{"formula": "the reaction HCOOH* + F* → HCOO* + HF* on Mo(321) precovered with 10.8 F per nm²", "case": "1.11 nm² cell", "xc": "r2SCAN+rVV10//rev-vdW-DF2", "remark": "the same calculation in rev-vdW-DF2 missed its lab check on clean surfaces' barriers; it binds differently on the clean surface", "transition-state destabilization relative to the clean surface, both energies referenced to the gas (positive = less stable) [eV]": 2.31}
{"formula": "reaction Ru(CH2CHCH2)2(cod)* → Ru(CH2CHCH2)(CH2CCH2)(cod)* + H* on Ru(0001) precovered with 7.5 NH per nm²", "case": "1.59 nm² cell, cod: 1,5-cyclooctadiene", "xc": "rev-vdW-DF2", "remark": "this method missed its lab check on clean surfaces' barriers; the layer has a lower arrangement that the search missed; it binds differently on the clean surface", "transition-state destabilization relative to the clean surface, both energies referenced to the gas (positive = less stable) [eV]": 0.92}
{"formula": "CH3CH(CH3)OH(ads) → CH3CH(CH3)O(ads) + H(ads) on Rh(111) with 1.3 nm⁻² of preadsorbed hexafluoroacetylacetonate", "case": "1.57 nm² cell, hfac: hexafluoroacetylacetonate", "xc": "optB88-vdW//rev-vdW-DF2", "remark": "the same calculation in rev-vdW-DF2 missed its lab check on clean surfaces' barriers; the barrier may be too high, as the path starts above the reactants' lowest state; the clean surface's cell may differ in width", "transition-state destabilization relative to the clean surface, both energies referenced to the gas (positive = less stable) [eV]": -0.20}